r²SCAN + SOC run on monoclinic MoTe2, electrons (remark: The undoped crystal's own electrons and holes change the coefficient by 10 μV/K or more up to 10²⁰ per cm³ at 300 K, up to 10²¹ at 600 K and up to 10²¹ at 900 K, and the second set's often at heavier doping and lower temperature too. Those values hang on the overlap, and on giving electrons and holes the same relaxation time. r2SCAN can close a real gap. HSE06 gives these bands no gap) finished: highest power factor over relaxation time (300 K) = 5.4 ×10¹⁰ W/(m K² s), highest power factor over relaxation time (600 K) = 14 ×10¹⁰ W/(m K² s), highest power factor over relaxation time (900 K) = 13 ×10¹⁰ W/(m K² s)
r²SCAN + SOC run on Ag3Sc(PO4)2 (C2/m), electrons finished: highest power factor over relaxation time (300 K) = 3.3 ×10¹⁰ W/(m K² s), highest power factor over relaxation time (600 K) = 8.9 ×10¹⁰ W/(m K² s), highest power factor over relaxation time (900 K) = 15 ×10¹⁰ W/(m K² s)
HSE06 + SOC run on NbIrSn (F-43m), electrons finished: highest power factor over relaxation time (with a coefficient of at least 100 microvolt per K, 900 K) = 43 ×10¹⁰ W/(m K² s)
HSE06 + SOC run on CuInSeS (I212121), electrons finished: highest power factor over relaxation time (300 K) = 1.3 ×10¹⁰ W/(m K² s), highest power factor over relaxation time (600 K) = 3.6 ×10¹⁰ W/(m K² s), highest power factor over relaxation time (900 K) = 6.5 ×10¹⁰ W/(m K² s)
HSE06 run on double perovskite Ba2DyNbO6, electrons finished: highest power factor over relaxation time (300 K) = 38 ×10¹⁰ W/(m K² s), highest power factor over relaxation time (600 K) = 75 ×10¹⁰ W/(m K² s), highest power factor over relaxation time (900 K) = 110 ×10¹⁰ W/(m K² s)
r²SCAN + SOC run on Ag3InAl2Se6 (I-4), holes (remark: The undoped crystal's own electrons and holes change the coefficient by 10 μV/K or more up to 10¹⁸ per cm³ at 900 K, and the second set's often at heavier doping and lower temperature too. Those values hang on the gap, and on giving electrons and holes the same relaxation time. r2SCAN usually makes a gap too narrow. HSE06 gives these bands a gap of 1.75 eV) finished: highest power factor over relaxation time (300 K) = 8.8 ×10¹⁰ W/(m K² s), highest power factor over relaxation time (600 K) = 18 ×10¹⁰ W/(m K² s), highest power factor over relaxation time (900 K) = 22 ×10¹⁰ W/(m K² s)
r²SCAN + SOC run on HfSe3 (P21/m), electrons (remark: The undoped crystal's own electrons and holes change the coefficient by 10 μV/K or more up to 10¹⁹ per cm³ at 600 K and up to 10²⁰ at 900 K, and the second set's often at heavier doping and lower temperature too. Those values hang on the gap, and on giving electrons and holes the same relaxation time. r2SCAN usually makes a gap too narrow. HSE06 gives these bands a gap of 0.79 eV) finished: highest power factor over relaxation time (300 K) = 29 ×10¹⁰ W/(m K² s), highest power factor over relaxation time (600 K) = 69 ×10¹⁰ W/(m K² s), highest power factor over relaxation time (900 K) = 120 ×10¹⁰ W/(m K² s)
r²SCAN + SOC run on Ba3YRhO6 (R-3c), electrons finished: highest power factor over relaxation time (300 K) = 15 ×10¹⁰ W/(m K² s), highest power factor over relaxation time (600 K) = 18 ×10¹⁰ W/(m K² s), highest power factor over relaxation time (900 K) = 17 ×10¹⁰ W/(m K² s)
r²SCAN + SOC run on Ga5As3S3 (Pmm2), holes finished: highest power factor over relaxation time (300 K) = 6.5 ×10¹⁰ W/(m K² s), highest power factor over relaxation time (600 K) = 12 ×10¹⁰ W/(m K² s), highest power factor over relaxation time (900 K) = 17 ×10¹⁰ W/(m K² s)
r²SCAN + SOC run on Sc2GeS4 (Pnma), electrons finished: highest power factor over relaxation time (300 K) = 11 ×10¹⁰ W/(m K² s), highest power factor over relaxation time (600 K) = 27 ×10¹⁰ W/(m K² s), highest power factor over relaxation time (900 K) = 38 ×10¹⁰ W/(m K² s)
HSE06 + SOC run on Li2HfO3 (C2/c), electrons finished: highest power factor over relaxation time (with a coefficient of at least 100 microvolt per K, 300 K) = 5.1 ×10¹⁰ W/(m K² s)
HSE06 + SOC run on MgBe2Te3 (Cc), electrons finished: highest power factor over relaxation time (300 K) = 7.0 ×10¹⁰ W/(m K² s), highest power factor over relaxation time (600 K) = 22 ×10¹⁰ W/(m K² s), highest power factor over relaxation time (900 K) = 39 ×10¹⁰ W/(m K² s)